At the ωB97M-V//ωB97X-D3(BJ) level, gaseous ReO2Cl (name: chlorodioxorhenium) shows an electronic energy of the triplet state with respect to the singlet state of 0.40 eV.

According to PBE0-D3(BJ)//ωB97X-D3(BJ), gaseous TaCl2(NMe2) (name: dichloro(dimethylamido)tantalum) (remark: a ground state's spin is unsure) has an electronic energy of the triplet state with respect to the singlet state of -0.02 eV.

At the B2GP-PLYP-D3(BJ)//ωB97X-D3(BJ) level, gaseous Rh(EtCp)(C2H4) (name: (ethylcyclopentadienyl)(ethylene)rhodium) shows an electronic energy of the triplet state with respect to the singlet state of 0.62 eV.

According to PBE0-D3(BJ)//ωB97X-D3(BJ), gaseous HfCl(NH2) (name: amidochlorohafnium) (remark: the spin-orbit correction may lower a closed shell slightly too much) has an electronic energy of the triplet state with respect to the singlet state of 0.39 eV.

At the PBE0-D3(BJ)//ωB97X-D3(BJ) level, gaseous PFCl⁻ (singlet, anion of: chlorofluorophosphorus) shows an electronic energy of the triplet state with respect to the singlet state of 0.30 eV.

At the ωB97M-V//ωB97X-D3(BJ) level, gaseous W(OH)4 (name: tetrahydroxotungsten) shows an electronic energy of the triplet state with respect to the singlet state of 0.38 eV.

At the r2SCAN-D4//ωB97X-D3(BJ) level, gaseous HfCl(NH3)⁺ (singlet, cation of: amminechlorohafnium) shows an electronic energy of the triplet state with respect to the singlet state of 0.11 eV.

According to ωB97M-V//ωB97X-D3(BJ), gaseous TeOCl⁻ (singlet, anion of: chlorooxotellurium) (remark: a ground state's spin is unsure) has an electronic energy of the triplet state with respect to the singlet state of 0.13 eV.

At the r2SCAN-D4//ωB97X-D3(BJ) level, gaseous BH(NH3) (name: amminehydridoboron) (remark: a ground state's spin is unsure) shows an electronic energy of the triplet state with respect to the singlet state of 0.04 eV.

According to B2GP-PLYP-D3(BJ)//ωB97X-D3(BJ), gaseous HfH2F⁻ (singlet, anion of: fluorodihydridohafnium) has an electronic energy of the triplet state with respect to the singlet state of 0.37 eV.

According to B2GP-PLYP-D3(BJ)//ωB97X-D3(BJ), gaseous SOF⁻ (singlet, anion of: fluorooxosulfur) has an electronic energy of the triplet state with respect to the singlet state of 0.37 eV.

According to B2GP-PLYP-D3(BJ)//ωB97X-D3(BJ), gaseous IrH2F (name: fluorodihydridoiridium) has an electronic energy of the triplet state with respect to the singlet state of 0.34 eV.

At the ωB97M-V//ωB97X-D3(BJ) level, gaseous IrO2Br2⁺ (singlet, cation of: dibromodioxoiridium) shows an electronic energy of the triplet state with respect to the singlet state of 0.45 eV.

According to PBE0-D3(BJ)//ωB97X-D3(BJ), gaseous RuO2(OH)⁺ (singlet, cation of: hydroxodioxoruthenium) has an electronic energy of the triplet state with respect to the singlet state of 0.05 eV.

According to B2GP-PLYP-D3(BJ)//ωB97X-D3(BJ), gaseous SbFCl⁻ (singlet, anion of: chlorofluoroantimony) (remark: a ground state's spin is unsure) has an electronic energy of the triplet state with respect to the singlet state of 0.06 eV.

According to ωB97M-V//ωB97X-D3(BJ), gaseous Zr(NH2)3⁻ (singlet, anion of: triamidozirconium) has an electronic energy of the triplet state with respect to the singlet state of 0.57 eV.